First-principles data

crystal  space group  case  functional  remark  result
gaseous osmium tetroxide (OsO4)  -  Os atom (bonded to 4 O), isolated molecule  all-electron r2SCAN ΔSCF on r2SCAN+rVV10 geometries  its lab check passed, but lacked some of these elements; less sure for a transition metal in a compound  core-level Os 4f7/2 binding-energy shift (relative to Os bonded to 10 C in gaseous OsCp2) 8.63 eV
amorphous In-Ga oxide (In:Ga = 1:5)  -  mean spectrum of 64 random O atoms, defect-free, 1 eV broadening, energy scale calibrated to ZnO's measured peak  r2SCAN with a full core hole  not checked against measurements; a learned potential made the glass  O K-edge XANES peak cross-section (only peak) 1.12 Mb
amorphous In-Zn-O with In:Zn = 5:1  -  O atom (neighbours In at 2.15 Å (which has 6 O), In at 2.16 Å (5 O), In at 2.18 Å (6 O), In at 2.31 Å (5 O); 2.44 Å from the defect) at an O vacancy holding one H (charge +1; as H on metal; the missing O was bonded to 4 In; nearest metals In at 2.1 Å, In at 2.2 Å, In at 2.2 Å, In at 2.4 Å and In at 3.8 Å)  DFT (r2SCAN)  not checked against measurements; a learned potential made the glass; includes a lasting rearrangement of the glass; without the cell's charged background, about 0.2 eV higher per unit of positive charge; with the core hole its sign may differ  initial-state contribution to the O 1s binding energy shift from the average over O atoms in the defect-free film 0.45 eV; ΔE_B(O 1s, initial state) with respect to the same site in the defect-free cell 0.24 eV
NbP  I4_1md  free-standing (100) slab, 1.84 nm thick,, 11 atomic layers  RPBE on rescaled r2SCAN geometries  not checked against measurements  E − E_bulk per atom at 0 K 0.267 eV/atom; surface excess energy based on nominal area at 0 K 2.43 J/m^2
Pb-for-Ba substitution at the (100) 180° domain wall of tetragonal BaTiO3  -  with a and b clamped to SrTiO3, charge 0, defect at (0, 0, 0) of the non-polar parent's cell, one defect per 65 Å² of wall, wall moving held flat  PBEsol on r2SCAN+rVV10 geometries  not checked against measurements; the defect partly reverses its neighbours  migration barrier for the domain-wall step through the defect, easier direction 0.281 eV; harder-direction activation barrier for a domain-wall step across the defect 0.398 eV; maximum cumulative energy rise as the domain wall passes the defect, easier direction 0.398 eV; ΔE_barrier for the DW to pass the defect, overall, harder direction 0.399 eV
W  Im-3m  Ga on W's site next to a vacancy of W, in the lowest form on its migration path  RPBE  the same calculation in PBEsol missed its lab check  P_min, lowest principal value of the elastic dipole tensor P_ij (P > 0 for expansion) -14.0 eV; middle principal value of the elastic dipole tensor P_ij (positive = expands the crystal) -10.1 eV; maximum eigenvalue of the elastic dipole tensor P_ij (positive = expansive) -10.1 eV
the reaction Nb(CH3)3Cl2* → Nb(CH2)(CH3)2Cl2* + H* on Si-terminated NbSi2(10-12) precovered with 9.8 H per nm²  -  1.53 nm² cell  rev-vdW-DF2  this method missed its lab check on clean surfaces' barriers; the surface itself rearranges; the layer rearranges into a higher form than its reference, and a lower one may exist  TS energy vs. gas-phase reactant -0.53 eV; ΔE_TS relative to the clean surface (gas-phase reference for both) 0.70 eV
clean In0.5Ga0.5As(110) surface  -  O atom (bonded to Ru, and to 2 In of the surface) of intact adsorbed RuO4, coverage 0.69 per nm²  PBEsol ΔSCF on r2SCAN+rVV10 geometries  its lab check passed, but had no case like this; the alloy is an ordered stand-in; a bond of the surface opens; less sure, as electrons probably drifted into a level that the hole pulls down  O 1s core-level binding energy (CLBE, from the surface's pre-adsorption vacuum level, aligned to one measured peak) 534.89 eV
2H-MoS2  P63/mmc  N on S's site next to Ta on Mo's site, 2H polytype, at the measured lattice, charge -1, Cs symmetry  DFT (PBEsol)  -  mean N–Mo distance (defect N to 2 Mo neighbours) 2.003 Å
reaction SiH3CH3* → CH3* + SiH3* on Ni/Si-terminated NiSi(111) precovered with 1.9 Me-amd per nm²  -  1.54 nm² cell, Me-amd: N,N'-dimethylacetamidinate  optB88-vdW//rev-vdW-DF2  not checked against measurements; the layer rearranges into a higher form than its reference, and a lower one may exist; the search may have missed a lower arrangement of the layer  energy change of the surface reaction, each species adsorbed on its own -0.61 eV
gaseous RuI3  -  name: ruthenium triiodide  binary-encounter-Bethe (BEB) theory on G0W0 levels//ωB97X-D3(BJ)  not checked against measurements  maximum total electron-impact ionization cross section 22.3 Å²; incident electron energy at maximum ionization cross section 57 eV
wurtzite GaN  P63mc  Fe on Ga's site next to Si on Ga's site, in its lowest form at each charge  hybrid DFT (HSE06)  not checked against measurements  relaxation volume of the defect with charge +1, electron chemical potential at the VBM -4.1 Å^3; relaxation volume for q = +1, E_F at the CBM 2.0 Å^3; dE_f/dε_∥ ((001) biaxial strain, tension positive, charge state +1, E_F = E_VBM) 44 meV/%; strain derivative of the defect formation energy for uniaxial stress along [100] (tensile strain positive), charge state +1, E_F at the VBM, minimum over defect orientations 7 meV/%; strain coefficient of the formation energy (tension positive) for uniaxial loading along [100] with free lateral relaxation, most positive over orientations, charge +1, Fermi level at E_V 19 meV/%
α-cristobalite SiO2(101) slab bearing 4.9 single silanols (≡Si-OH) per square nanometer of surface  -  band of the Si-O stretch of OH bonded to Si (mixed with the bend of OH bonded to Si; motion of the slab's own bonds; the lower in wavenumber of 2 such; one mode per cell) at the reacting site after the step O-SiMe3* + AlMe3 → O-AlMe2* + SiMe4 (earlier: SiMe3(NMe2) binds at O-H and loses NMe2 as HNMe2), 1.6 nm² cell  rev-vdW-DF2  the product may have lower forms  average bond length for the stretching mode 1.653 Å
AlN(10-10) surface with each top-layer Al capped by one OH and each top-layer N by one H  -  band of the N-H stretch of weakly hydrogen-bonded NH bonded to three Al (the lower in wavenumber of 2 such; one mode per cell) at the reacting site after the step O-H* + MoO2Cl2 → O-MoO2Cl* + HCl, 0.9 nm² cell  r2SCAN+rVV10  the product may have lower forms; rough for a hydrogen-bonded group  ν_anh (Morse estimate) 3175 cm-1
antipolar orthorhombic Pbca Hf0.5Zr0.5O2 with 1.56% uncompensated O vacancies on the O sites  -  clamped to the polar phase's (111) plane at 0% biaxial strain, in its own lowest orientation, one quasi-random Hf16Zr16O63 cell  HSE06 on r2SCAN+rVV10 geometries  not checked against measurements  offset of the highest occupied level from that of the polar Pca2_1 film, aligned at the anions -0.03 eV; conduction band edge relative to that of the polar Pca21 film, with levels aligned at the anions -0.01 eV
ZnO (wurtzite), Na content 8.33% and Y content 8.33% of cation sites  -  stress-free, one quasi-random Zn40Na4Y4O48 cell, lowest unconstrained path found for polarization reversal in 48 formula units  DFT (PBEsol)  not checked against measurements  transition-state energy for polarization switching, relative to the initial polar state 43.4 meV per formula unit
a 6-atom Pd cluster on monolayer MoTe2  -  unreacted with the surface  DFT (PBEsol)  the same calculation in r2SCAN+rVV10 missed its lab check  flat-lying to heaped or upright conversion energy 0.21 eV
Si(OH)3–CH3 + OH⁻(aq) (Si–C cleavage, low-k SiCOH cluster model)  -  4 further explicit waters, etchant at 1 mol/L, associative path  r2SCAN-D4/SMD//B3LYP-D4  this method missed its lab check; the change with temperature is unreliable; B3LYP-D4 and ωB97M-V disagree, so the saddle may be misplaced  common logarithm of the transition-state theory (TST) rate per bond per second in 1 molar etchant at 80 °C -7.6
protonolysis reaction NbBr5 + (CH3)2NNH2 → Nb(CH3N(CH3)NH)Br4 + HBr in the gas phase  -  -  PBE0-D3(BJ)//ωB97X-D3(BJ)  the same calculation in ωB97M-V missed its lab check on transition metals' reaction enthalpies  298 K reaction enthalpy -35.1 kJ mol⁻¹
monoclinic Ga2O3  -  S_O, charge +3, spin 1/2, on the O site with 3 Ga at a mean 1.91 Å, about C1 symmetry, nucleus: O with 3 Ga at 1.80 to 1.95 Å, 2.96 Å from the atom with the most spin  r2SCAN on HSE06 geometries  this charge is never the stable one  ¹⁷O nuclear quadrupole coupling e²Qq/h 6.30 MHz; net spin within the atom's Voronoi cell 0.042 electrons
germanium (100)-(2×1) surface passivated with one SH and one H per dimer, SH groups in a line on one side of the dimer row  -  reaction S-H* + AlMe3 → S-AlMe2* + CH4 (first ligand exchange), 1.28 nm² cell  transition-state theory on r2SCAN+rVV10  this method missed its lab check on barriers  log10 of the number of barrier crossings per second per free site from the gas at 1 Torr, 100 °C 2.8; log10 of the number of barrier crossings per second per free site from the gas at 1 Torr, 200 °C 2.1; log10 of the number of barrier crossings per second per free site from the gas at 1 Torr, 300 °C 1.6; log10 of the number of barrier crossings per second per free site from the gas at 1 Torr, 400 °C 1.3; log10(k/s⁻¹) from the adsorbed state at 100 °C 6.1; log10(k/s⁻¹) from the adsorbed state at 200 °C 7.5
m-HfO2(-111) (bare, then O exchanged for 2 F, 10.7/nm²)  -  recoil ejection of HfF5 from the surface, kick along the outward normal to the group HfF5 as a whole with ligands that it shared with its neighbours, which has 2 Hf-F and 3 F-Hf bonds to the surface and whose Hf lies 1.89 Å below the highest atom, 1.31 nm² cell at 0 K  RPBE on r2SCAN geometries  not checked against measurements  frozen-fragment dissociation energy for loss of neutral HfF5 10.86 eV
oxygen vacancy close to the interface between amorphous Al2O3 and (-201) β-Ga2O3  -  5.0 Å into the amorphous Al2O3 from interface 1, at a site bonded to 3 Al  TASK  one site in one model; a metastable level in HSE06; the same calculation in HSE06 missed its lab check  thermodynamic transition level ε(+1/0) relative to the β-Ga2O3 VBM 3.71 eV
gaseous MoF5(hmds)  -  name: (bis(trimethylsilyl)amido)pentafluoromolybdenum  ωB97X-D3(BJ)  -  Mo Hirshfeld charge 1.05 e; lowest net atomic charge on F from Hirshfeld population analysis -0.27 e; highest Hirshfeld charge on any F atom -0.21 e; ligand charge (Hirshfeld), bis(trimethylsilyl)amide 0.06 e
hexagonal wurtzite Al0.86B0.14N(0001) slab between the Si-terminated (111) surfaces of two NiSi2 electrodes shorted together  -  8 cation planes thick, ordered alloy with zigzag chains of the rarer cation, fluorite-type NiSi2 strained to fit the film, abrupt single-domain model  RPBE on r2SCAN+rVV10 geometries  the same calculation in r2SCAN+rVV10 missed its lab check; the electrode is strained by up to 5.8%; an electrode reconstructed; includes any change in the interface's bonding  change in electron Schottky barrier height on polarization reversal (P away from minus toward the electrode) -0.64 eV
an O vacancy near the interface of SiO2 on Si(111)  -  2.4 Å into the amorphous SiO2 from interface 1, at a site bonded to 2 Si, Fermi level at the VBM of Si, against O2 molecules  HISS  one site in one model; not checked against measurements  E^f (q = 0) 5.75 eV
amorphous Ga-Zn-O with Ga:Zn = 2:1  -  Ga atom (bonded to 4 O; 3.89 Å from the defect) at interstitial H (charge +1; as a hydroxyl; nearest metals Ga at 2.2 Å, Ga at 2.4 Å, Ga at 2.6 Å, Ga at 3.1 Å and Zn at 3.3 Å)  DFT (r2SCAN)  not checked against measurements; a learned potential made the glass; without the cell's charged background, about 0.2 eV higher per unit of positive charge; with the core hole its sign may differ  initial-state contribution to the Ga 1s binding energy shift from the average over Ga atoms in the defect-free film 0.16 eV; ΔE_B(Ga 1s, initial state) with respect to the same site in the defect-free cell -0.04 eV
the reaction CHCHCHCHC* → CCHCHCHC* + H* on Si-terminated Mo5Si3(110)  -  -  harmonic transition-state theory on optB88-vdW//rev-vdW-DF2  the same calculation in rev-vdW-DF2 missed its lab check on barriers  200 °C forward rate constant, log10(k/s⁻¹) 7.6; 300 °C forward rate constant, log10(k/s⁻¹) 8.7; 400 °C forward rate constant, log10(k/s⁻¹) 9.5; base-10 logarithm of the per-site reverse rate constant in s⁻¹ at 300 °C and unit coverages 6.1
gas-phase dissociation Si(OMe)3(dmp) → Si(OMe)3 + dmp  -  dmp: 3-dimethylaminopropyl  B2GP-PLYP-D3(BJ)//ωB97X-D3(BJ)  not checked against measurements  bond dissociation energy D_0 3.96 eV
Ni(PF3)4 adsorbate on NiAl(100), Al-terminated  -  -  RPBE//rev-vdW-DF2  the same calculation in rev-vdW-DF2 missed its lab check; some starts fell apart, so it may be short-lived  adsorbate binding energy (negative = attractive) 0.18 eV; ΔE_form (ref. Ni(s), HF(g), PH3(g), H2(g)) -5.33 eV
IrSi  Pnma  Bi_Si  DFT (r2SCAN)  -  net Bader charge of bismuth 0.70 e; atomic magnetic moment of bismuth 0 Bohr magnetons; relaxation volume ΔV_rel 13.2 Å^3; d_min(Bi-Ir) 2.63 Å; d_min(Bi-Si) 2.88 Å
a single Ti adatom at a B step (with a triangular microfacet) of Cu(111)  -  -  transition-state theory on RPBE with r2SCAN+rVV10's prefactor  the same calculation in r2SCAN+rVV10 missed its lab check on barriers  Γ_edge per path for hops along the step foot at 25 °C 8.2e+08 s⁻¹; Γ_edge per path for hops along the step foot at 100 °C 4.2e+09 s⁻¹; Γ_edge per path for hops along the step foot at 250 °C 2.7e+10 s⁻¹; Γ_edge per path for hops along the step foot at 400 °C 7.7e+10 s⁻¹